Calculated properties

r2SCAN+rVV10 predicts that the reaction O-H* + AlEt3 → O-AlEt2* + C2H6 (first ligand exchange) on hydroxylated monoclinic ZrO2(-111), with 4.5 bridging OH per nm² (1.33 nm² cell) (remark: charges from the smooth valence density) has a net charge on the reacting O atom from Bader analysis of the transition state of -1.44 e, a net charge on the reacting H atom from Bader analysis of the transition state of 0.56 e, a net charge on the reacting Al atom from Bader analysis of the transition state of 2.37 e and a net charge on the reacting C atom from Bader analysis of the transition state of -0.47 e.
r2SCAN+rVV10 predicts that the reaction O-H* + Sn(iPr)(NMe2)3 → O-Sn(iPr)(NMe2)2* + HNMe2 (first ligand exchange) on hydroxylated β-Ga2O3(010), with 5.8 terminal OH and 5.8 bridging OH per nm² (1.37 nm² cell) has a q_B(reacting O, TS) of -1.31 e, a q_B(reacting H, TS) of 0.56 e, a q_B(reacting Sn, TS) of 1.98 e and a q_B(reacting N, TS) of -1.20 e.
r2SCAN+rVV10 gives the reaction Ge-O-H* + TiCl4 → Ge-O-TiCl3* + HCl (next cycle's ligand exchange; following O-H* + GeCl4 → O-GeCl3* + HCl and then O-GeCl3* + H2O → O-GeCl2(OH)* + HCl and then O-GeCl2(OH)* + H2O → O-GeCl(OH)2* + HCl and then O-GeCl(OH)2* + H2O → O-Ge(OH)3* + HCl; the grafted Ge is bonded to one O of the surface) on α-cristobalite SiO2(101) with 4.9 single silanols per nm² (1.63 nm² cell) (remark: charges from the smooth valence density) a net charge on the reacting O atom from Bader analysis of the transition state of -1.21 e, a net charge on the reacting H atom from Bader analysis of the transition state of 0.51 e, a net charge on the reacting Ti atom from Bader analysis of the transition state of 2.09 e and a net charge on the reacting Cl atom from Bader analysis of the transition state of -0.54 e.
r2SCAN+rVV10 gives the reaction O-H* + O-Zr(NEtMe)3* → (O)2Zr(NEtMe)2* + HNEtMe (later ligand exchange; following O-H* + Zr(NEtMe)4 → O-Zr(NEtMe)3* + HNEtMe; the grafted Zr is bonded to one O and one OH of the surface) on hydroxylated hexagonal La2O3(0001) with a surface OH concentration of 10.0 × 10¹⁴ cm⁻² (1.20 nm² surface cell) a q_B(reacting O, TS) of -1.37 e, a q_B(reacting H, TS) of 0.54 e, a q_B(reacting Zr, TS) of 2.56 e and a q_B(reacting N, TS) of -1.21 e.
r2SCAN+rVV10 gives the etch step CHF3(g) → CF2 (near the surface, with no covalent bond to it) + F (on 1 Al) + H (on 1 O) (CHF3 breaking its C-F bond) on amorphous-phase Al2O3 with a clean, unfunctionalized surface (1.11 nm² surface cell) (remark: one patch of a glass that a learned potential made; other bonds change too; charges from the smooth valence density) an AIM atomic charge of the reacting O at the TS geometry of -1.53 e, an AIM atomic charge of the reacting Al at the TS geometry of 2.49 e, an AIM atomic charge of the reacting C at the TS geometry of 1.45 e and an AIM atomic charge of the reacting F at the TS geometry of -0.74 e.
r2SCAN+rVV10 predicts that the reaction OH* + EtSH → SEt* + H2O (surface group's replacement) on amorphous InGaZnO4 surface with 6.9 OH groups per square nanometer (1.16 nm² supercell) (remark: one patch of a glass that a learned potential made; charges from the smooth valence density) has a net charge on the reacting O atom from Bader analysis of the transition state of -1.28 e, a net charge on the reacting S atom from Bader analysis of the transition state of -0.48 e and a net charge on the reacting H atom from Bader analysis of the transition state of 0.47 e.